Calculated properties

| Compound | Symmetry | System | Functional | MLIP transition-state energy for N2 dissociation on MLIP-relaxed structures [eV] | E_ads(N2, molecular) (MLIP energies and geometries) [eV] | Dissociative adsorption energy of N2 with fragments on neighboring sites, relaxed and evaluated with a machine-learned potential [eV] |
|---|---|---|---|---|---|---|
| (10-10)-oriented hexagonal LaNi4Cu surface | P-6m2 | - | PET-MAD | 0.33 | -1.67 | -0.94 |
| (11-21)-oriented hexagonal ZrIrSn surface | P-62m | - | PET-MAD | 0.30 | -0.99 | -1.27 |
| (001)-oriented tetragonal LiFeP surface | P4/nmm | - | PET-MAD | 3.88 | -0.17 | 2.57 |
| (001)-oriented orthorhombic La5Rh4P surface | Immm | - | PET-MAD | 0.36 | -0.80 | -0.76 |
| (11-21)-oriented hexagonal HfRuP surface | P-62m | - | PET-MAD | -0.32 | -0.80 | -2.18 |
| (201)-oriented tetragonal La2Pd2Pb surface | P4/mbm | - | PET-MAD | 0.50 | -0.50 | -0.25 |
| DyNi2Ge2 | I4/mmm | (103) surface | PET-MAD | 2.25 | -0.42 | 1.31 |
| NaTc3Rh3P4 | P-6m2 | (10-11) surface | PET-MAD | 0.19 | -1.18 | -1.56 |
| (20-21)-oriented hexagonal SrRu6P4 surface | P-6m2 | - | PET-MAD | -0.25 | -1.27 | -1.34 |